compound  symmetry  system  method  result
ordered AlSb₀.₆As₀.₄  Cm  +2.25% biaxial strain in the (001) plane  PBEsol  strain energy 8.411 meV/atom; mean biaxial stress (tension positive) 2.214 GPa
LaMn₂GeSi  I4mm  -  HSE06  computed energy band gap 0.00 eV
FeRhCo₄  Amm2  -  LDA  magnetization M 1.36 μB per atom
LuCuSn  P63mc  -  PBEsol  ρλ along the c-axis 95.96 10⁻¹⁶ Ω m²